[r2SCAN + SOC] Li3VO4·8H2O (space group P1), electrons (remark: The electrons are so heavy that they may hop rather than move in bands, which the calculation assumes): Seebeck coefficient α for a doping density of 1e+18/cm³ at 900 K = -829 μV K⁻¹, Seebeck coefficient α for a doping density of 1e+19/cm³ at 900 K = -630 μV K⁻¹, Seebeck coefficient α for a doping density of 1e+20/cm³ at 900 K = -432 μV K⁻¹, Seebeck coefficient α for a doping density of 1e+21/cm³ at 900 K = -228 μV K⁻¹
[r2SCAN + SOC] UCaO4 (space group R-3m), conduction-band electrons (remark: The electrons are so heavy that they may hop rather than move in bands, which the calculation assumes): Seebeck coefficient α for a doping density of 1e+18/cm³ at 900 K = -879 μV K⁻¹, Seebeck coefficient α for a doping density of 1e+19/cm³ at 900 K = -681 μV K⁻¹, Seebeck coefficient α for a doping density of 1e+20/cm³ at 900 K = -482 μV K⁻¹, Seebeck coefficient α for a doping density of 1e+21/cm³ at 900 K = -282 μV K⁻¹
[r2SCAN + SOC] FeNbSb (space group F-43m), conduction-band electrons (remark: The undoped crystal's own electrons and holes change the coefficient by 10 μV/K or more up to 10¹⁸ per cm³ at 600 K and up to 10¹⁹ at 900 K, and the second set's often at heavier doping and lower temperature too. Those values hang on the gap, and on giving electrons and holes the same relaxation time. HSE06 gives these bands a gap of 1.25 eV): Seebeck coefficient α for a doping density of 1e+18/cm³ at 900 K = -241 μV K⁻¹, Seebeck coefficient α for a doping density of 1e+19/cm³ at 900 K = -374 μV K⁻¹, Seebeck coefficient α for a doping density of 1e+20/cm³ at 900 K = -223 μV K⁻¹, Seebeck coefficient α for a doping density of 1e+21/cm³ at 900 K = -86 μV K⁻¹
[HSE06 + SOC] SnSrBa (space group Pnma), conduction-band electrons: Seebeck coefficient α for a doping density of 1e+18/cm³ at 900 K = -95 μV K⁻¹, Seebeck coefficient α for a doping density of 1e+19/cm³ at 900 K = -202 μV K⁻¹, Seebeck coefficient α for a doping density of 1e+20/cm³ at 900 K = -204 μV K⁻¹, Seebeck coefficient α for a doping density of 1e+21/cm³ at 900 K = -87 μV K⁻¹